Within DFT-PBE, YSc2GaN4 in Cm (at 8 GPa) is found to have a hole mass (harmonic mean over directions) of 0.524 m_e.